| crystal | symmetry | method | remark | mixing energy relative to Co₂Ni₃Cu₂Al₇ and Pt₂Ni₃Cu₂Al₇ in the Amm2 structure [meV atom⁻¹] |
|---|---|---|---|---|
| Al₇Cu₂Ni₃PtCo | Amm2, #38 | vdW-DF2 | doubtful: it includes the strain energy of another functional's geometry | 3.698 |